* Si3N4 on the polar faces of GaN, model's 7 N atoms bonded to three Ga and one Si in the GaN in a stack: PBEsol on HSE06 geometries (remark: atoms' shifts narrowly missed their lab check; one small model of the interface) ⟨ΔEB⟩ of N 1s (initial state, zero at the mean line inside the GaN) 0.31 eV, min ΔEB(N 1s, initial state) relative to the GaN interior mean 0.08 eV, highest initial-state N 1s core-level shift with respect to the mean in the GaN interior 0.56 eV